First-principles data

HSE run on an O vacancy with added 2 H near the interface of amorphous Al2O3 on amorphous InGaZn4O7, 0.2 Å into the amorphous Al2O3 from interface 1 (remark: one site in one model) finished: total spin magnetic moment (q = +1) = 1 μB, maximum on-site spin moment from Hirshfeld partitioning, on H, charge state +1 = 0.28 μB
B3LYP-D4/C-PCM run on the second transition state in the aqueous cleavage of the Si-N bond of SiF3-N(SiH3)2 (a cluster model of silicon nitride) by water (helped by H3PO4), 3 further explicit waters, etchant at 1 mol/L, associative path; at this point: 2 H transfers finished: d(Si–N) for the bond to the leaving group = 1.737 Å, magnitude of the imaginary vibrational frequency = 180 cm-1